Computed values

formula	space group	case	method	mean strain normal to the load axis [%]
NaMn2InTe4	I-42m, tetragonal	+3% uniaxial strain along [110]	PBE	-1.187